Within GGA-PBEsol, YKSTe (R3m, rhombohedral) (remark: without LO-TO splitting) is found to have a highest Γ-point phonon frequency of 237 1/cm.